First-principles data

HfGe2SiO8 (#12), neutral Hf-on-Ge antisite defect (Hf_{Ge}), 24-atom supercell, elemental reference states by r2SCAN+rVV10 (remark: doubtful: it includes the strain energy of another functional's geometry) -> defect formation enthalpy ΔH_f -4.90 eV
Zr2NbMoS8 (#44), neutral S monovacancy (V_{S}) (site 4 of 4), 24-atom supercell, elemental reference states by r2SCAN+SOC (remark: doubtful: it includes the strain energy of another functional's geometry) -> defect formation enthalpy ΔH_f 2.86 eV
VMo3 (#225), (110) surface, t_film = 4.4 Å by LDA (remark: doubtful: it includes the strain energy of another functional's geometry) -> γ_surf 3.30 J/m^2
In5Ga3Te2Se6 (Cm), sheet, 2 layers by LDA (remark: doubtful) -> electron affinity 4.61 eV
Ca5TaN4F2 (#38), neutral N monovacancy (V_{N}) (4-fold site), 36-atom simulation cell by r²SCAN -> maximum host-atom displacement Δr_max 0.338 Å
LiHg23Se12Te12 (Cm) by r²SCAN -> cell length a 7.786 Å, lattice constant b 13.49 Å, c-axis length 29.50 Å
Ta2SnO6 (#12), (010) surface, t_film = 5.8 Å by MACE-MPA-0 (machine-learned potential) -> γ_surf 0.70 J/m^2
ordered Sn0.8Ge0.2Te (#79), (100) surface, t_film = 4.9 Å by LDA -> ionization energy 4.65 eV
Mg2PdNi (P4/mmm), Al substituting for Mg, 1 in 16 by r²SCAN -> cell length a 4.214 Å, c-axis length 3.292 Å, average distance from the dopant site to its 12 nearest neighbors 2.723 Å, per-atom volume change ΔV/V_0 -0.865 %
TaMo (I4/mmm) by GGA-PBEsol -> density of electronic states g(E) within roughly 0.2 eV on either side of the Fermi level 0.573 states/eV per atom
AlB2-type MgB2, Br at the B position (Br_{B}), 1/48 substitution by r²SCAN -> ΔE_sub 3.13 eV
BaSrZnAl (#160), (11-20) surface, t_film = 4.5 Å by MACE-MPA-0 (machine-learned potential) -> γ_surf 0.47 J/m^2